Crystal	Symmetry	Case	Functional	Theoretical Eg [eV]
MgCo6Ge6	#191	-1.5% (0001) biaxial strain	PBEsol	0.00
Al4PSb3	#115	+4.5% [001]/[110] shear strain	GLLB-SC	1.41